Simulation summary

r2SCAN predicts that Cl→Ru substitution (Cl in place of Ru) at the Σ3 (112)[11̄0] symmetric tilt GB in CsCl-structure RuAl (1 solute atom per 0.87 nm²) (remark: not checked against measurements; the host has moments that may be an artifact) has a min E_seg vs. substitutional solute in bulk RuAl (E_seg < 0: segregation favored) of -0.88 eV.
r2SCAN predicts that Si substituting for Al at the coincidence interface of RuAl(110) with Ti-terminated TiN(111) (substituting on the most open Al site, one solute atom per 1.64 nm², matched at 13:21 surface cells, rotated by 11.3°, TiN strained by 1.7% and -1.2%) (remark: not checked against measurements; an idealized interface, with no sites tried inside the TiN) has a ΔE_seg from a substitutional site in bulk RuAl (negative = attractive) of 0.08 eV.